DFT results

| crystal | symmetry | case | observed | functional | remark | surface energy γ [J/m²] |
|---|---|---|---|---|---|---|
| GaSb (100) | I-4m2, #119 | t_film = 13.9 Å | - | GGA-PBE | - | 0.33 |
| TaWTiC3 (11-20) | P3m1, #156 | t_film = 9.2 Å | - | MACE-MPA-0 (machine-learned potential) | - | 2.65 |
| Pb2Rh (101) | I4/mcm, #140 | t_film = 6.6 Å | - | GGA-PBEsol | - | 0.72 |
| NiRuSi4 (101) | P4/mmm, #123 | t_film = 6.4 Å | - | GGA-PBEsol | - | 1.28 |
| B3 AlAs (110) | - | t_film = 10.1 Å | - | PBEsol+D3(BJ)-ATM | - | 1.06 |
| BiIn (001) | P4/nmm, #129 | t_film = 4.9 Å | - | DFT-LDA | doubtful: it includes the strain energy of another functional's geometry | 0.37 |
| W6Ta (010) | Fmmm, #69 | t_film = 6.7 Å | - | EAM (force field) | - | 2.47 |
| vacancy-ordered double perovskite PtCs2Br6 (110) | - | t_film = 7.5 Å | - | r²SCAN | - | 0.12 |
| ordered Zr0.5Ti0.5O2 (100) | Pmn21, #31 | t_film = 3.9 Å | - | optB88-vdW | doubtful: it includes the strain energy of another functional's geometry | 0.53 |
| ordered Mg0.5Hg0.25Zn0.25O (010) | Amm2, #38 | t_film = 12.0 Å | - | GGA-PBE | - | 0.68 |
| Fe4Co | I4/mmm | (001) surface, 21.1 Å film | - | WC | doubtful: it includes the strain energy of another functional's geometry | 3.04 |
| SnSiO4 | P21 | (001) surface, 9.4 Å film | - | GGA-PBEsol | doubtful: it includes the strain energy of another functional's geometry | 0.31 |
| Nb2VN3 | Pmn21 | (100) surface, 4.4 Å film | - | GGA-PBE | - | 2.83 |
| monoclinic ZrO2 (001) | P21/c, #14 | t_film = 5.3 Å | ZrO2 (monoclinic, P21/c): mean surface energy = 1.9 J/m² (surface enthalpy, derived from experimental data) | MACE-MPA-0 (machine-learned potential) | - | 0.92 |
| AuNaTe (11-20) | P63/mmc, #194 | t_film = 9.4 Å | - | MS2 | doubtful: it includes the strain energy of another functional's geometry | 0.19 |
| CoAl | Pmmn | (100) surface, 6.7 Å film | - | MACE-MPA-0 (machine-learned potential) | - | 1.84 |